First-principles data

When monoclinic Ag₂Al₂SeS₃ in C2, no. 5 is calculated with SevenNet-0+D3(BJ) (machine-learned potential), the shear modulus (Hill average) is 15.39 GPa, the Young's modulus (Hill average) is 42.48 GPa, the highest zone-centre vibration of the computed cell is 404.7 cm⁻¹, the Poisson's ratio (Hill average) is 0.380, the longitudinal speed of sound in a polycrystal is 4.320 km/s and the transverse speed of sound in a polycrystal is 1.899 km/s.
We ran MACE-MPA-0 (machine-learned potential) on rhombohedral rubidium magnesium phosphide (Rb₄MgP₂) in R-3m, no. 166 and found that its formation energy is -0.26 eV/atom.